formula & symmetry & case & method & remark & result \\
\hline
Sr8AuN4(10-11) slab & R-3m & top layer 2 Sr, then AuN2 & r2SCAN+rVV10 & - & work function 2.6 eV \\
Ba2ReO5 & Pnma & (001) surface, ending in Ba over O, from the bulk band edges & r2SCAN meta-GGA & The ionisation energy lies outside the usual range, so it may be wrong & ionization potential 1.4 eV \\
Y$_{0.125}$Lu$_{0.875}$VO$_3$ & Pnma & random-alloy phase & HSE06 hybrid DFT & - & calculated band gap 2.5 eV \\
Rh$_{0.5}$W$_{0.5}$O$_2$ & P4$_2$/mnm & random-alloy phase & r2SCAN+U & - & mean nearest neighbour distances (W–O) 1.99 Å; mean nearest neighbour distances (Rh–O) 2.02 Å \\
Cu2Al2TeSe3 & C2 & Se vacancy, site 4c at 0.25 0.26 0.75, in the growth that favours it most & r2SCAN with HSE06 band edges & further charges may be stable & formation energy with Fermi level in mid gap 2.34 eV \\
Sc3AgN(101) slab & I4/mcm & top layer half a plane of ScAg, then Sc & r2SCAN meta-GGA & - & work function 3.1 eV \\
Co$_2$Al$_5$ & P6$_3$/mmc & (10$\bar{1}$0)-oriented surface, top layer 2 Al, then Al & r2SCAN meta-GGA & - & work function 4.0 eV \\
chalcopyrite Ga$_{0.5}$Al$_{0.5}$N & - & antisite nitrogen on the gallium sublattice ($\mathrm{N_{Ga}}$) & DD-RSH-CAM & - & transition level above valence band (+2/+1) 1.51 eV; transition level below conduction band (+2/+1) 3.36 eV; transition level above valence band (+1/0) 2.64 eV; transition level below conduction band (+1/0) 2.23 eV; transition level above valence band (0/-1) 2.89 eV; transition level below conduction band (0/-1) 1.98 eV \\